Calculated properties

oxidative reaction of H2O2 with the Ge–H bond of GeH(SiH3)(OH)–H (a molecular model of SiGe) in aqueous medium, 3 further explicit waters, etchant at 1 mol/L, one-step oxidation / ωB97M-V/SMD//B3LYP-D4 (remark: this method missed its lab check; probably too high, as this functional overestimates saddles with a long O-O bond) / electronic energy of the transition state relative to the separated reactants (Ge-O forms, H-O forms, Ge-H breaks, O-O breaks and 4 H transfers) 114.9 kJ/mol
the reaction HCN* → CH* + N* on Cu(111) / harmonic transition-state theory on optB88-vdW//rev-vdW-DF2 (remark: the same calculation in rev-vdW-DF2 missed its lab check on barriers) / log₁₀ of the forward rate constant k_f (s⁻¹) at 200 °C -14.0 / log₁₀ of the forward rate constant k_f (s⁻¹) at 300 °C -9.7 / log₁₀ of the forward rate constant k_f (s⁻¹) at 400 °C -6.7 / log10 of the reverse reaction rate per site in s⁻¹ at unit coverages and 300 °C 7.9 / reactive sticking coefficient at 300 °C (log10) -21.7
the aqueous reaction H2O2 + SiH2(OH)(SiH3) → H2O + SiH2(OH)(OSiH3), undissociated molecules at 1 mol/L in pure water, no explicit solvent / DLPNO-CCSD(T)/CBS//B3LYP-D4 plus ωB97M-V/SMD solvation (remark: checked against only a few measurements) / Gibbs free energy of reaction at 25 °C -546.7 kJ/mol
gallium monoarsenide (GaAs) (F-43m), Cu_i at the 30° As-core Shockley partial, Burgers vector 1/6⟨112⟩, line along ⟨110⟩, glide plane (111), core structure: glide set, with its core atoms paired along the line, one defect per 16.0 Å of line / HSE06 on r²SCAN geometries (remark: not checked against measurements) / ground-state charge of the core-segregated defect with E_F at the middle of the band gap -1 e / equilibrium charge state q in the bulk for E_F = E_VBM + E_g/2 1 e
amorphous SiO2 with 4.1 OH/nm², Mo(CO)6 adsorbed on a full inhibitor layer of acetic acid (bound by AcOH + OH* → C2H3O2* + H2O; 3.4 per nm²), less one molecule per cell,, 1.45 nm² cell, gas at 10 Pa / transition-state theory on HSE06-D3(BJ)//r²SCAN+rVV10 (remark: not checked against measurements; one patch of a glass that a learned potential made; the slab has a lower form; with estimated vibrations) / log10 of the equilibrium fractional coverage by the intact molecule at 250 °C, ignoring reactions -7.1
Pt(MeCp)Me3 adsorbed on bare NiSi(010), in the setting Pnma, whose b is the shortest axis, coverage 0.89 per nm², intact / r²SCAN+rVV10 (remark: partly dissociated, with a bond stretched by over 18%; the thin slab distorts; the surface is metastable, as it has a lower form; at best metastable, as a reacted form is lower in r2SCAN+rVV10) / E_def,surf 0.15 eV / adsorbate distortion energy 2.78 eV / interaction energy (E_int) of the distorted fragments, adsorbate and surface -4.63 eV / E_c^nl contribution to E_ads -0.77 eV
the gas-phase dissociative ionization e⁻ + NiI(NH2) → NiI + NH2⁺ + 2 e⁻ / PBE0-D3(BJ)//ωB97X-D3(BJ) (remark: not checked against measurements) / thermochemical threshold E_th(0 K) 14.00 eV
Pca2_1 Hf0.5Zr0.5O2 (111) slab in vacuum (5 cation layers), polar axis c, Hf and Zr in alternate planes, with 4 H2O taken up on each face per 45 Å² cell / PBEsol on r²SCAN+rVV10 geometries (remark: not checked against measurements; includes the effect of the field from its faces' net charge) / slab energy in excess of the bulk crystal and free H2O at 0 K, divided by the total area of both surfaces -0.279 J m-2 / relative energy ΔE taking the bulk m-phase (P21/c) and isolated H2O at 0 K as zero -23.8 meV per cation
the reaction C2H4* + O* → CH2CH* + OH* on Mo(321) / optB88-vdW//rev-vdW-DF2 (remark: the same calculation in rev-vdW-DF2 missed its lab check) / ΔE‡ from the separately adsorbed reactants 1.33 eV
molybdenum mononitride (MoN) (Pnma), Si-for-Mo substitution (Si_Mo) / PBEsol on r²SCAN geometries (remark: not checked against measurements; the perfect host can distort, which makes this less sure; may not be converged with the cell's size) / heat of solution of silicon (references: bulk Si and bulk Mo) 1.59 eV
AlSb (F-43m), B on Sb's site, charge -2, no free-carrier scattering / HSE06 (partly with r²SCAN force constants) + T-matrix and Boltzmann transport (remark: the same calculation in r2SCAN missed its lab check on dopants that give free carriers; the defect's scattering is probably a little low) / lattice heat conductivity for 1 × 10¹⁷ defects per cubic centimetre at room temperature 68.3 W/(m K) / lattice thermal conductivity (LTC) with 1 × 10^18 defects/cm^3 at room temperature 65.7 W/(m K) / phonon thermal conductivity at room temperature and a defect density of 1 × 10¹⁹ cm⁻³ 52.3 W/(m K) / κ_latt(300 K) at a defect concentration of 1×10²⁰ cm⁻³ 28.0 W/(m K) / lattice thermal conductivity at room temperature for a defect concentration of 1 × 10²¹ cm⁻³ 10.4 W/(m K)
amorphous In-Ga-Zn oxide (In:Ga:Zn = 1:1:4), Zn atom (bonded to 4 O and 1 H; to 5 O without the defect; 1.95 Å from the defect) at an O vacancy holding one H (charge +1; as H on metal; the missing O was bonded to 1 In, 1 Ga and 1 Zn; nearest metals In at 1.8 Å, Zn at 2.5 Å, Ga at 2.6 Å, In at 3.2 Å and Zn at 3.4 Å) / LAK on r²SCAN geometries (remark: such values missed their lab check; a learned potential made the glass) / ⁶⁷Zn quadrupole coupling constant (C_Q) -15.0 MHz
pair of neutral Ca and Tc atoms in vacuum, lowest electronic state found, relative to the separate atoms / scalar-relativistic PBE0 (remark: not checked against measurements) / interaction energy ΔE_int at 1.2 Å 45.26 eV / interaction energy ΔE_int at 1.3 Å 28.05 eV / interaction energy ΔE_int at 1.4 Å 16.95 eV / interaction energy ΔE_int at 1.5 Å 9.907 eV / interaction energy ΔE_int at 1.6 Å 5.606 eV / interaction energy ΔE_int at 1.8 Å 1.564 eV
diamond cubic Si (Fd-3m), Ag on Si's site, charge -1, spin 1, about C3v symmetry, nucleus: Ag with 4 Si at 2.41 to 2.46 Å, part of the defect and with the most spin / r²SCAN on HSE06 geometries (remark: transition-metal guests' couplings missed their lab check; the ground state is unsure; the orbital term is left out, and may be large) / axial component b of the ¹⁰⁷Ag hyperfine tensor (A_∥ = A_iso + 2b) 8.32 MHz
conversion of adsorbed SiH4 and adsorbed bromine into adsorbed SiH3 and adsorbed HBr on W(110) / rev-vdW-DF2 (remark: not checked against measurements) / reaction energy for separately adsorbed reactants and products 2.14 eV
the gas-phase dissociation C5F10O → CF3CFC(O)CF3 + CF3, parent molecule: perfluoro(3-methyl-2-butanone) / ωB97M-V//ωB97X-D3(BJ) (remark: not checked against measurements) / dissociation energy at 0 K 3.41 eV
the gas-phase reaction MoOBr4 + NH3 → MoOBr3(NH2) + HBr / ωB97M-V (remark: the program warned about an electronic state) / imaginary frequency of the transition state (absolute value) 72 cm-1 / length of the N-H bond being cleaved at the first-order saddle point 1.135 Å / length of the Mo-Br bond being cleaved at the first-order saddle point 3.853 Å / r‡(Br···H), forming 1.877 Å / r‡(Mo···N), forming 2.157 Å
I atom loss from gaseous CClI2 to form CClI / ωB97M-V//ωB97X-D3(BJ) (remark: not checked against measurements) / dissociation energy at 0 K 1.71 eV
initially clean amorphous HfO2 with 2.5 O atoms per nm² each replaced by 2 F, 1.20 nm² cell / r²SCAN+rVV10 (remark: a rebuilt layer, which a real surface needn't reach; one patch of a glass that a learned potential made) / shift of the vacuum level from the unmodified surface, relative to the potential deep in the slab 0.16 eV
a-InGaZnO4 (low density, 5.53 g/cc), In atom (neighbours O at 2.02, 2.07, 2.08 and 2.10 Å; nearest metal Zn at 3.20 Å; 4.49 Å from the defect) at an O vacancy holding one H (charge 0; as H on metal; the missing O was bonded to 1 In and 2 Zn; nearest metals Zn at 1.3 Å, Zn at 2.1 Å, In at 2.1 Å, Ga at 3.1 Å and Zn at 3.7 Å) / HSE06 on r²SCAN geometries (remark: not checked against measurements; a learned potential made the glass; it may ionize in a larger cell; this method's Ga and In couplings were 30 to 70% too small in two measured radicals; the isotropic part lacks core polarization; this form is never the stable one in HSE06) / ¹¹⁵In isotropic hyperfine coupling constant 126 MHz / principal value of A(¹¹⁵In) with the smallest magnitude 124 MHz / principal ¹¹⁵In hyperfine coupling constant of intermediate magnitude 124 MHz / largest-magnitude principal value of the ¹¹⁵In hyperfine tensor 129 MHz
La-decorated O vacancy (2 adjacent Hf replaced with 2 La) in the vicinity of the a-HfO2-on-a-InGaZn4O7 interface, 0.2 Å into the amorphous HfO2 from interface 1 / HISS (remark: one site in one model; shallow levels aren't counted) / stable charge state at the VBM of amorphous InGaZn4O7 2 e / most stable charge state when E_F lies at the CBM of a-InGaZn4O7 0.00 e
bare Co(0001), surface Co atom (bonded to 9 Co, and to 2 F of the adsorbate; 0.1 Å above the adsorbate-free surface's top heavy atom) beside reacted XeF2 (split into Xe (with no bond to the surface) and 2 × F (on Co)), coverage 1.19 per nm² / RPBE ΔSCF on r²SCAN+rVV10 geometries (remark: its lab check passed, but had no case like this; other products may be lower; about the mean of a spin-split line) / ΔBE(Co 2p3/2) vs. the substrate peak -0.20 eV
clean (001) surface of C54-TiSi2, reaction MoO2Cl2 → MoO2Cl* + Cl* at a full inhibitor layer of acetylacetone (enol) (bound by Hacac → C5H7O2* + H*; 2.6 per nm²), 1.57 nm² cell, gas at 10 Pa / transition-state theory on rev-vdW-DF2//r²SCAN+rVV10 (remark: not checked against measurements; from a constrained structure, not a true saddle; other bonds change too; the adsorbed precursor is ionized, so this holds only at about one per cell; the inhibitors move aside, over an unknown barrier; the product can fall back, so it assumes a further step that takes 1 s; the slab has a lower form; the top may be a constrained point on the way into the layer; with estimated vibrations) / base-10 logarithm of the per-site net rate in s⁻¹ at 250 °C, assuming no competing reactions 0.5 / base-10 logarithm of the per-site net rate in s⁻¹ at 400 °C, assuming no competing reactions -2.8 / base-10 logarithm of the per-site net rate in s⁻¹ at 550 °C, assuming no competing reactions -4.8
sinoite (disilicon dinitride oxide), N-vacancy pair (N_O–v_O), charge -1, Cs symmetry, local vibrational mode: the highest of 2, an asymmetric Si-N-Si stretch / RPBE at r²SCAN's lattice (remark: its lab check passed, but had no case like this; the structure may be metastable in r2SCAN) / harmonic frequency ω 1245 cm-1